Computed values

DFT (PBEsol) predicts that diffusion of the interstitial B along the (113) twin boundary in C54 TiSi2 (with a the shortest axis and c the longest) (remark: not checked against measurements) has a ΔE_seg (reference: same defect in bulk TiSi2, negative = segregation favored) of -0.85 eV.